DFT results

AgSc<sub>3</sub>Sb<sub>2</sub>Te<sub>2</sub> (space group R3m); r2SCAN; enthalpy of formation -1.00 eV per atom
IrNbSi<sub>2</sub> (space group Pbam); r2SCAN; enthalpy of formation -0.67 eV per atom
Mo<sub>3</sub>IrBiO<sub>12</sub> (space group R-3); r2SCAN; enthalpy of formation -1.77 eV per atom
cubic LaAlO3 (space group Pm-3m); r2SCAN; enthalpy of formation -3.61 eV per atom; vs expt.: La2Al2O6 (R-3c): formation enthalpy = -3588 kJ/mol (298 K)